Computed values

Mg in place of Hf at the 180° domain wall on (010) in polar orthorhombic (Pca21) Hf0.5Zr0.5O2, with the tetragonal pattern kept and the polar layers in register, cations ordered in planes that alternate along c, charge -2, defect at (0, 0, 0) of the non-polar parent's cell, one defect per 53 Å² of wall, wall moving with oxygen staying in its cation tetrahedron by HSE06 on r²SCAN+rVV10 geometries (remark: not checked against measurements) → barrier for the same area of wall without the defect 0.145 eV
gas-phase dissociation HfCl3(NHMe) → HfCl2(NHMe) + Cl by ωB97M-V//ωB97X-D3(BJ) (remark: not checked against measurements) → bond dissociation energy at 0 K 5.32 eV
4H-SiC in P63mc, complex of a native carbon interstitial and a native carbon interstitial, 4H polytype, charge +1, spin 1/2, about Cs symmetry, nucleus: C with 4 Si at 1.80 to 1.90 Å, 2.8 Å from the atom with the most spin, mean of 2 alike by r²SCAN on HSE06 geometries (remark: in a test radical the isotropic part was over 25% off the all-electron value) → isotropic ¹³C hyperfine coupling a 22.1 MHz, axial ¹³C hyperfine coupling b (A∥ = a + 2b) 7.28 MHz
amorphous SiO2 with 4.1 OH per nm², tetrakis(dimethylamido)hafnium adsorbed on a full inhibitor layer of HCOOH (bound by HCOOH + OH* → CHO2* + H2O; 4.1 per nm²), less one molecule per cell,, 1.45 nm² cell, gas at 10 Pa by transition-state theory on ωB97M-V//r²SCAN+rVV10 (remark: not checked against measurements; one patch of a glass that a learned potential made; the slab has a lower form; with estimated vibrations) → log10 of the equilibrium fractional coverage by the intact molecule, ignoring reactions (250 °C) -7.9
gas-phase ion-pair formation e⁻ + SiH3(vinyl) → SiH3⁻ + C2H3⁺ + e⁻ by B2GP-PLYP-D3(BJ)//ωB97X-D3(BJ) (remark: not checked against measurements) → thermochemical threshold energy at 0 K 11.39 eV
amorphous indium-gallium oxide (1:1 In:Ga), Ga atom (bonded to 5 O; 3.53 Å from the defect) at interstitial H (charge -1; as H on metal; nearest metals In at 1.9 Å, In at 2.0 Å, Ga at 2.6 Å, In at 2.9 Å and Ga at 3.4 Å) by HSE06 on r²SCAN geometries (remark: such values missed their lab check; a learned potential made the glass; usually not the lowest form at this charge; includes a lasting rearrangement of the glass) → quadrupole coupling C_Q of ⁷¹Ga -19.8 MHz
wurtzite GaN, complex of lithium replacing gallium and germanium replacing gallium, charge state -1, Cs symmetry by r2SCAN → mean distance from Li to 4 N neighbours (for the defect's Li) 2.031 Å, net spin moment 0 μB
rutile (TiO2), gallium replacing titanium, charge +1, spin 1, about Cs symmetry, nucleus: O with 1 Ga at 2.02 Å and 2 Ti at 2.12 to 2.13 Å, with the most spin, mean of 2 alike by DD-PBE0 on HSE06 geometries → isotropic ¹⁷O hyperfine coupling a -19.9 MHz, axial ¹⁷O hyperfine coupling b (A∥ = a + 2b) -60.8 MHz, quadrupole coupling eQVzz/h of ¹⁷O -12.5 MHz, net spin on the atom (in its Voronoi cell) 0.812 electrons
boron-containing Σ = 3 (112)[1-10] symmetrical tilt boundary in face-centred cubic Rh, interstitial solute, N/A = 2.83 nm⁻² by r²SCAN + Landauer transport (remark: this method missed its lab check on pure metals' clean boundaries; may not be converged) → specific resistance added to the clean boundary's -0.009 fΩ m², specific resistance 0.359 fΩ m², mean electron reflection probability 45.3 %, Landauer conductance per area 1.263 ×10¹⁵ S/m²
the gas-phase reaction TaCl3(NMe2)2 → TaCl2(NMe2)2 + Cl by a collision-limit estimate on ωB97M(2)//PBE0-D3(BJ) (remark: not checked against measurements) → log10 of an upper bound on the high-pressure rate constant in s⁻¹ (200 °C) -24.9, log10 of an upper bound on the high-pressure rate constant in s⁻¹ (300 °C) -17.6, log10 of an upper bound on the high-pressure rate constant in s⁻¹ (400 °C) -12.6
the gas-phase dissociative ionization e⁻ + CF2BrI → CFBrI + F⁺ + 2 e⁻ by B2GP-PLYP-D3(BJ)//ωB97X-D3(BJ) (remark: this method's mean absolute error is over its lab check's limit) → thermochemical threshold energy at 0 K 22.04 eV
Ru in place of one Al atom 2.2 Å below the Al/Ir-terminated IrAl(110) surface by BEEF-vdW on rescaled rev-vdW-DF2 geometries (remark: the same calculation in rev-vdW-DF2 missed its lab check on pure metals) → substitution energy (Ru taken from solid Ru, Al returned to solid Al) 3.60 eV, segregation energy (from the like site 4.4 Å deep, negative if this site is favored) -0.37 eV
a-Al2O3 with a surface OH coverage of 7.2 per nm², tetrakis(dimethylamido)molybdenum adsorbed on a full inhibitor layer of aniline (bound by aniline + OH* → C6H6N* + H2O; 4.5 per nm²), 1.11 nm² of surface per supercell by HSE06-D3(BJ)//r²SCAN+rVV10 (remark: not checked against measurements; one patch of a glass that a learned potential made; the slab has a lower form) → molecular adsorption energy (negative if bound) -0.71 eV
an O vacancy near the interface of amorphous Al2O3 on SnO(001), 1.1 Å into the amorphous Al2O3 from interface 1, total charge +1, reaction: H in the O vacancy → the vacancy + H on a nearby anion by r²SCAN+rVV10 (remark: one path at one site in one model; only H's modes are counted; not checked against measurements) → zero-point correction to the forward barrier (with hydrogen) -0.071 eV, zero-point correction to the forward barrier (with deuterium) -0.050 eV, zero-point correction to the reverse barrier (with hydrogen) -0.150 eV, zero-point correction to the reverse barrier (with deuterium) -0.106 eV, zero-point correction to the reaction energy (with hydrogen) 0.080 eV, zero-point correction to the reaction energy (with deuterium) 0.056 eV
Si(100)-(2×1), with one H on each dimer atom versus amorphous SiO2 with 4.1 OH per nm², initial uptake of dichlorobis(cyclopentadienyl)hafnium with no inhibitor, precursor at 10 Pa by transition-state theory on HSE06-D3(BJ)//r²SCAN+rVV10 (no better than guessing on published processes) (remark: r2SCAN+rVV10 missed its lab check on sticking probabilities; first steps on ideal surfaces, not a film's selectivity; one patch of a glass that a learned potential made; the limits are for a further step that takes 1 s or no time; the reference surface relaxed to a lower form; the slab has a lower form; this approach missed its lab check on selectivity; uptake on SiO2 may be too low) → lower limit of log10 of the uptake rate on H-terminated Si over that on SiO2 (150 °C) -22.3, lower limit of log10 of the uptake rate on H-terminated Si over that on SiO2 (250 °C) -16.3, lower limit of log10 of the uptake rate on H-terminated Si over that on SiO2 (350 °C) -13.4, upper limit of log10 of the uptake rate on H-terminated Si over that on SiO2 (150 °C) -11.2, upper limit of log10 of the uptake rate on H-terminated Si over that on SiO2 (250 °C) -8.8, upper limit of log10 of the uptake rate on H-terminated Si over that on SiO2 (350 °C) -7.1
diamond cubic Si in Fd-3m, interstitial Os, charge +1, spin 1/2, about D2d symmetry, nucleus: Si with 4 Si at 2.35 to 2.36 Å, 4.53 Å from the atom with the most spin, mean of 4 alike by HSE06 (remark: sensitive to the k-mesh; the isotropic part lacks core polarization) → principal ²⁹Si hyperfine value (smallest in size) -20.7 MHz, principal ²⁹Si hyperfine value (middle in size) -21.4 MHz, principal ²⁹Si hyperfine value (largest in size) -27.6 MHz
amorphous In-Ga-Zn-O (In:Ga:Zn = 1:1:2), O atom (bonded to 1 In and 3 Zn at 1.94 to 2.22 Å), pristine, quenched model 1 by HSE06 on r²SCAN geometries (remark: such values missed their lab check; a learned potential made the glass) → quadrupole coupling C_Q of ¹⁷O -1.57 MHz
amorphous InGaZnO4 with 6.9 OH per nm², C atom (in C6H15O3Si; bonded to 3 H and C; one of 3 alike) of the adsorbed product of the step O-H* + Si(OEt)4 → O-Si(OEt)3* + EtOH, coverage 0.86 per nm² by r²SCAN ΔSCF on r²SCAN+rVV10 geometries (remark: not checked against measurements; one small patch, and a learned potential made the glass; the surface is metastable, as it has a lower form; the product may have lower forms) → core-level C 1s binding-energy shift (relative to C bonded to 3 H and C in gaseous Si(OEt)4) -0.71 eV, initial-state part of the C 1s shift (relative to C bonded to 3 H and C in gaseous Si(OEt)4) 0.10 eV, final-state (screening) part of the C 1s shift (relative to C bonded to 3 H and C in gaseous Si(OEt)4) -0.81 eV
interstitial sulfur atom inside an isolated WS2 monolayer (2H polytype) with both in-plane lattice constants expanded by 4% by r²SCAN+rVV10 (remark: the same atoms are lower as another defect; such values missed their lab check) → transition level above valence band (+1/0) -0.16 eV, transition level below conduction band (+1/0) 1.18 eV, transition level relative to the vacuum level (+1/0) -5.85 eV
A-La2O3, diffusion of interstitial carbon, path: the lowest for long-range travel within one plane, charge -2 by PBEsol (remark: a rival form or path lies close; not checked against measurements) → migration volume (positive if pressure raises the barrier) 4.4 Å³, slope of the migration barrier with tensile biaxial strain in the (001) plane 135 meV/%, slope of the migration barrier with tensile strain under uniaxial stress along [100] (minimum over orientations) -46 meV/%, slope of the migration barrier with tensile strain under uniaxial stress along [100] (maximum over orientations) 63 meV/%
polar orthorhombic (Pca21) HfO2 with Zr on 75% of the cation sites, stress-free, one quasi-random Zr24Hf8O64 cell by r²SCAN+rVV10 → mean static permittivity (at fixed strain) 23.9, static permittivity along the long axis a (at fixed strain) 20.7, static permittivity along b (at fixed strain) 25.9, static permittivity along the polar axis c (at fixed strain) 25.2
substitutional Ag on the Ni site at the Σ3 (112)[1-10] symmetric tilt grain boundary of CsCl-type NiAl, ground-state solute position, one solute per 0.80 nm² of boundary by r2SCAN → shortest Ag-Al distance from the solute 2.54 Å, shortest Ag-Ni distance from the solute 2.56 Å, Voronoi volume of the Ag solute 13.3 Å³
F_O in amorphous In-Ga-Zn-O (In:Ga:Zn = 5:1:6), avg. over sites by DD-PBE0 (remark: a learned potential made the glass; not checked against measurements; some sites trap no further electrons; some of its traps are shallow in r2SCAN, and may ionise in a larger cell) → transition level below conduction band (+1/-1) -0.61 eV
bare Ru(0001) slab, Cl atom (in ClTi; bonded to Ti) of the adsorbed product of the step TiCl2* → TiCl* + Cl* (earlier: TiCl4 dissociates at its bond to Cl, then the fragment gives Cl to the face), adsorbed at an areal density of 0.99/nm² by RPBE ΔSCF on r²SCAN+rVV10 geometries (remark: not checked against measurements; the product may have lower forms; a charge-transfer final state, so the main line may lie higher) → core-level Cl 2p3/2 binding-energy shift (relative to Cl bonded to Ti in gaseous TiCl4, after adding the adsorbate-free surface's work function) -3.07 eV
CdI2-type CoO2 by optB88-vdW//rev-vdW-DF2 (remark: has imaginary modes; open d shells are described poorly without a U; only collinear orders in a small cell were searched) → net magnetic moment per formula unit 0.77 μB, largest atomic moment 0.57 μB
Cl/NbSi2(10-12) adlayer system with atomic Cl on the Si termination, slab area 1.53 × 10⁻¹⁴ cm² per cell by rev-vdW-DF2 (remark: the surface itself rearranges; may be far too high, as forms that rebuild the surface were set aside) → work function (12.4 per nm²) 5.58 eV, mean Bader charge per adsorbate (12.4 per nm²) -0.65 e
m-HfO2, fluorine replacing oxygen, O site in a shell of 3 Hf, mean radius 2.08 Å, charge states 0 and -1 with net moments of 1 μB and 0 μB respectively by DD-r²SCAN → mass-weighted displacement ΔQ between the charge states (0/-1) 2.32 amu^½ Å, largest displacement of an atom between the charge states (0/-1) 0.13 Å
wurtzite AlN in P63mc, interstitial iron atom, defect conc. 1E20/cm3, q = +1, 3 unpaired e⁻, directional avg., excl. free-carrier scattering by PBEsol (partly with r²SCAN force constants) + T-matrix and Boltzmann transport (remark: the same calculation in r2SCAN missed its lab check on dopants that give free carriers; the defect's scattering is probably a little low; leaves out scattering by the defect's spin or reorientation) → lattice thermal conductivity at 200 K 186 W/(m K), lattice thermal conductivity at 400 K 103 W/(m K), lattice thermal conductivity at 600 K 73.8 W/(m K)
L12 Al3Sc in Pm-3m, iridium replacing scandium by RPBE (remark: not checked against measurements) → lowest principal value of the elastic dipole (positive if it expands the crystal) -3.1 eV, middle principal value of the elastic dipole (positive if it expands the crystal) -3.1 eV, highest principal value of the elastic dipole (positive if it expands the crystal) 3.3 eV
amorphous In-Ga-Zn-O (In:Ga:Zn = 3:2:1), O atom (bonded to 1 In and 2 Ga; 3.04 Å from the defect) at an O vacancy holding one H (charge +1; as H on metal; the missing O was bonded to 2 In, 1 Ga and 1 Zn; nearest metals Ga at 1.9 Å, Zn at 2.5 Å, In at 2.7 Å, In at 3.1 Å and In at 3.6 Å) by r2SCAN (remark: not checked against measurements; a learned potential made the glass; without the cell's charged background, about 0.2 eV higher per unit of positive charge; with the core hole its sign may differ) → initial-state O 1s binding-energy shift (relative to its element's mean in the defect-free film) 0.08 eV, initial-state O 1s binding-energy shift (relative to the same atom without the defect) 0.01 eV
amorphous In-Ga-Zn-O (In:Ga:Zn = 1:1:4), In atom (bonded to 5 O; 2.52 Å from the defect) at interstitial H (charge -1; as a hydroxyl; nearest metals Zn at 2.5 Å, In at 2.5 Å, Zn at 2.6 Å, Zn at 2.6 Å and In at 2.7 Å) by LAK on r²SCAN geometries (remark: such values missed their lab check, which had only other elements; a learned potential made the glass; it may ionize in a larger cell; metals trap two of the electrons, and in HSE06 such forms are almost never as stable as charge +1; includes a lasting rearrangement of the glass) → quadrupole coupling C_Q of ¹¹⁵In -87 MHz
c-In2O3, scandium replacing indium, net charge 0, at the In lattice position having 6 O atoms 2.13 to 2.23 Å away by r2SCAN → Bader charge of O (mean over 2 atoms 4.3 Å from the defect's centre) -1.28 e